Computed values

Within r²SCAN, Cu at the Σ13 (510)[001] symmetric tilt grain boundary in bcc Mo (1.32 solute atoms per nm²) (remark: this method missed its lab check) is found to have a most negative segregation energy among the sites, from the most stable site in bulk Mo (negative = attractive) of -1.02 eV.